| Crystal | Symmetry | System | Theory | Result |
|---|---|---|---|---|
| PdRu3GeSi3 | Pm | - | GGA-PBEsol | density 8.501 g/cm³; mean distance to the nearest neighbour 2.430 Å; lattice constant a 5.735 Å; lattice constant b 3.021 Å; lattice constant c 6.387 Å; β of the conventional cell 90.24 ° |
| NiTi₂S₂Se₂ | C2/m | - | GGA-PBEsol | density 5.500 g/cm³; mean distance to the nearest neighbour 2.392 Å; lattice constant a 12.60 Å; lattice constant b 3.392 Å; lattice constant c 5.903 Å; β of the conventional cell 115.7 ° |
| B2NP | R3m | - | GGA-PBEsol | density 3.175 g/cm³; mean distance to the nearest neighbour 1.684 Å; lattice constant a 2.893 Å; lattice constant c 14.42 Å |
| MgPtMnO₄ | Imma | spins alternating (110) planes | GGA-PBEsol | density 7.059 g/cm³; mean distance to the nearest neighbour 1.958 Å |
| Pb₂NbSnO₆ | I4/m | - | r²SCAN | density 8.783 g/cm³; mean distance to the nearest neighbour 2.157 Å |
| ordered CdMnP₀.₅As₀.₅ | P4mm | - | GGA-PBE | density 6.857 g/cm³; mean distance to the nearest neighbour 2.537 Å; lattice constant a 4.141 Å; lattice constant c 6.223 Å; mean distance from the Cd site to its 13 nearest neighbours 3.139 Å |
| Hg2AsF | P-6m2 | - | GGA-PBE | density 8.343 g/cm³; mean distance to the nearest neighbour 2.651 Å; lattice constant a 4.591 Å; lattice constant c 5.398 Å; mean distance from the F site to its 4 nearest neighbours 2.663 Å |
| ordered PtP₁.₇₅Sb₀.₂₅ | R3 | - | GGA-PBEsol | density 9.518 g/cm³; mean distance to the nearest neighbour 2.292 Å; lattice constant a 8.286 Å; lattice constant c 9.850 Å; mean distance from the P site to its 4 nearest neighbours 2.375 Å |